Calculated properties

[ωB97X-D3(BJ)] the transition state of the gas-phase ligand exchange TiF4 + BBr3 → TiBrF3 + BBr2F, singlet path: Ti-F distance (breaking bond) = 1.84 Å, Mayer bond order (MBO) of the Ti–F bond being broken = 0.67, B-Br distance (breaking bond) = 1.98 Å, Mayer bond order (MBO) of the B–Br bond being broken = 1.06, length of the developing titanium–bromine bond = 2.87 Å, Mayer bond order (MBO) of the Ti–Br bond being formed = 0.35
[ωB97X-D3(BJ)] intermediate minimum on the potential energy surface for the gas-phase ligand exchange TiF4 + TiCl4 → TiClF3 + TiCl3F, singlet state, old and new bonds both present: Ti-F internuclear distance for the bond formed in going from reactants to products = 1.86 Å, MBO of the Ti–F bond that forms in the reaction = 0.58